First-principles data

formula & symmetry & case & method & remark & result \\
\hline
Ti₂RhSi₂ & No. 127 & - & r²SCAN & - & formation energy -0.94 eV/atom \\
BPSe4 & P222 & S substituting for Se (site 1 of 2), 1 in 32 & HSE06+D3 & - & calculated widest gap near the Fermi level 2.493 eV; calculated gap between filled and empty levels 2.493 eV \\
delafossite PdCoO₂ & - & Cu substitutional on Pd, 1 of 7 replaced & r²SCAN & - & substitution energy 0.05 eV \\
half-Heusler NbCoGe & - & W substitutional on Nb, 1 of 8 replaced & r²SCAN & doubtful: the moment doesn't fit the electron count, so bands are partly filled on this k-mesh & net spin moment of the cell 0.556 μB; largest spin moment on one atom 0.079 μB \\
In₅P₂As₂Sb & No. 8 & neutral Sb on the In site (next to 3 P and 1 Sb), 30-atom supercell, elemental reference states & HSE & doubtful: it includes the strain energy of another functional's geometry & formation energy 2.07 eV \\
Pb₄CdS₅(001) surface & No. 87 & 5.9-Å-thick slab & HSE & - & electron affinity 2.58 eV \\
Ta₇Mo & No. 10 & Ti substitutional on Ta (site 2 of 4), 1 of 28 replaced & MGGAC & - & density of states within about 0.4 eV of the Fermi level 1.112 states/eV per atom \\
KLiZnTe2 & C2/m & - & r²SCAN & - & calculated band gap 1.98 eV \\
Ti2CoIrGe2 & Pmc21 & - & PET-OMat-S (machine-learned potential) & - & shear modulus (Hill average) 69.17 GPa; Young's modulus (Hill average) 182.9 GPa; highest zone-centre vibration of the computed cell 302.4 cm⁻¹; energy of mixing from TiIrGe and TiCoGe in the Pnma structure -2.092 meV/atom; Poisson's ratio (Hill average) 0.322; longitudinal speed of sound in a polycrystal 5.333 km/s \\
Mg₅SeTe₄ & No. 119 & - & LMBJ & - & calculated band gap 3.26 eV \\
MgCu₃Ga₂(10-10) surface & No. 194 & 10.8-Å-thick slab & HSE & doubtful: it includes the strain energy of another functional's geometry & surface energy 1.23 J/m2 \\
TaSi₂C₃ & No. 119 & neutral H in an interstitial position, supercell size: 30 atoms & r²SCAN & - & density of states within about 0.4 eV of the Fermi level 0.281 states/eV per atom \\
Cu3Au-type CrPt₃(111) surface & - & 4.5-Å-thick slab & r²SCAN & - & density of states within about 0.2 eV of the Fermi level 1.547 states/eV per atom; spin polarisation near the Fermi level 39.39 %; largest spin moment on one atom 3.566 μB \\
LaNi₄Cu & No. 216 & - & GGA-PBEsol & - & lattice constant a 6.901 Å \\
Hf₅ZrRu₆(010) surface & No. 65 & 20.5-Å-thick slab & optB88-vdW & doubtful: it includes the strain energy of another functional's geometry & surface energy 2.49 J/m2 \\
Gd₂SCl₄ & No. 15 & - & GGA-PBEsol & - & largest spin moment on one atom 6.929 μB \\
LiFeSnPbO₆ & No. 146 & - & SCAN & doubtful: the run may have ended in a false, metastable or unconverged electronic or spin state & calculated band gap 0.00 eV \\
RuAgCu₂(11-20) surface & No. 156 & 4.0-Å-thick slab & GGA-PBEsol & - & surface energy 1.84 J/m2 \\
Mn₂Zn₅ & - & (001) surface slab, film thickness ca. 10 Å, Miller–Bravais indices {11-23} in the hexagonal parent, Ni substitution at the outermost Mn positions & LDA & - & magnetic moment 0.55 μB/atom \\
CdAt2 & Fdd2 & - & HSE & - & calculated band gap 2.51 eV \\
ScMn₄P₂(100) surface & No. 136 & 13.5-Å-thick slab & r²SCAN & doubtful & work function 4.83 eV \\
La₂FeSnO₆ & No. 148 & Y substitutional on La, 1 of 6 replaced & r²SCAN & not the ground state & net spin moment of the cell 12 μB; largest spin moment on one atom 3.568 μB \\
FePd2Ni5 & Pbam & Au substituting for Fe, 1 in 4 & r²SCAN & - & density of states within about 0.4 eV of the Fermi level 0.946 states/eV per atom; spin polarisation near the Fermi level -69.72 %; net spin moment of the cell 26.86 μB; largest spin moment on one atom 3.236 μB \\
Ti₄WRu₃(110) surface & No. 123 & 10.8-Å-thick slab & r2SCAN+rVV10 & - & calculated band gap 0.00 eV \\
PtAg₂Cu₃ & No. 160 & - & r²SCAN & - & lattice constant a 2.738 Å; lattice constant c 39.35 Å; density 11.72 g/cm³; mean distance to the nearest neighbour 2.624 Å; shortest distance between two atoms 2.489 Å \\
MgZn₄O₅ & No. 160 & - & MS2 & doubtful: it includes the strain energy of another functional's geometry & formation energy -1.73 eV/atom \\
AlB2-type CrB2 & P6/mmm & Al substituting for Cr, 12.5% Al & HSE & - & density of states within about 0.4 eV of the Fermi level 0.162 states/eV per atom; spin polarisation near the Fermi level 7.42 %; net spin moment of the cell 15.84 μB; largest spin moment on one atom 2.468 μB \\
nickel metasilicate(001) surface & No. 15 & 9.7-Å-thick slab & r²SCAN & doubtful: the cells may differ in a second way, such as a distortion that only some of them made, so their differences needn't come from the stated change & electron affinity 5.18 eV \\
MnZn₂WO₆ & No. 146 & Ag substitutional on Mn, 1 of 4 replaced & r²SCAN & not the ground state & net spin moment of the cell 14 μB; largest spin moment on one atom 4.004 μB \\
LaScBi2O6 & R3 & Cd substituting for Bi (site 2 of 2), 1 in 6 & N12-SX & - & calculated widest gap near the Fermi level 2.452 eV; calculated gap between filled and empty levels 0.940 eV; net spin moment of the cell 1 μB; largest spin moment on one atom 0.179 μB \\
Hg8STe7 & Fmm2 & - & r2SCAN0 & - & calculated widest gap near the Fermi level 0.536 eV; calculated gap between filled and empty levels 0.536 eV \\
zirconium titanate(001) surface & No. 12 & 7.2-Å-thick slab & SevenNet-l3i5+D3(BJ) (machine-learned potential) & - & surface energy 1.47 J/m2 \\